DFT results

At the r2SCAN+rVV10 level, PtOCl$_{3}$ (space group P2/c, monoclinic) shows a volume of 24 Å3/atom.
According to r2SCAN meta-GGA, Sc4Ta2In3C3 (space group C2/c) has a volume of 17 Å3/atom.
At the r2SCAN meta-GGA level, Nd3Ir4Sn13 (space group Pm-3n) shows a volume of 23 Å3/atom.
According to r2SCAN+rVV10, Bi$_{3}$S$_{4}$Cl (space group C2/m, monoclinic) has a volume of 24 Å3/atom.